When Ba3IrO7 [P4/mbm] is calculated with PBEsol, the V/N is 15.3 Å³/atom.
We ran r²SCAN+rVV10 on CoI3 [R-3] and found that its V/N is 31.0 Å³/atom.